Computed values

- CuNi2O3 (C2/m), -0.8% uniaxial strain along [001]: DFT (PBEsol) lattice constant a 5.107 Å, lattice constant b 8.815 Å, lattice constant c 5.054 Å, density 7.136 g/cm³, mean distance to the nearest neighbour 1.993 Å, shortest distance from Ni to its first shell of neighbours 1.981 Å